Computed values

Q: What does PBEsol + defect scattering theory give for the rearranged defect originating from O_Al in AlLi [Fd-3m, #227] (remark: not checked against measurements; may not be converged with the cell's size; a host atom left its site as it relaxed; probably only metastable against splitting into two defects)?
A: The dρ_0/dc (c → 0) is 96.9 μΩ cm per at.%.

Task: estimate the LAK on r²SCAN geometries result for an H atom (of a hydroxyl; nearest O at 1.017 and 1.59 Å; its O has Zn at 2.02 Å (which has 4 O), In at 2.19 Å (6 O), In at 2.25 Å (6 O)) at interstitial H (charge +1; as a hydroxyl; nearest metals Ga at 2.5 Å, In at 2.6 Å, Zn at 2.7 Å, In at 2.8 Å and Ga at 2.8 Å) in amorphous phase of In-Ga-Zn-O with 2:3:1 cation stoichiometry (remark: such values missed their lab check, which had only other elements; a learned potential made the glass).
Answer: nuclear quadrupole coupling constant C_Q of ²H 0.153 MHz and η_Q 0.07

Task: estimate the r2SCAN result for dissolved Sb in TaSi2 [P6222] (rich limits set by the pure elements or spontaneous vacancies, ignoring other compounds) (remark: this method missed its lab check).
Answer: activation energy for Si-vacancy-mediated diffusion at equilibrium under Ta-rich conditions, referenced to the most stable site 1.83 eV and Si-rich equilibrium activation enthalpy of diffusion via V_Si, with its most stable site as the zero of energy 2.52 eV

Task: estimate the harmonic transition-state theory on RPBE//rev-vdW-DF2 result for the reaction Pt(CH2CHCH2)2* → Pt(CH2CHCH2)(CH2CHCH)* + H* on Si-terminated PtSi(011) (axes b < a < c) precovered with 3.8 N(CH3)2 per nm² (supercell area of 1.58 nm²) (remark: may be too fast, as any rise to the separated fragments isn't counted; the reactant is unbound in this method, so this means little).
Answer: log10 of the forward rate constant in s⁻¹ at 200 °C -2.0, log10 of the forward rate constant in s⁻¹ at 300 °C 0.6 and log10 of the forward rate constant in s⁻¹ at 400 °C 2.4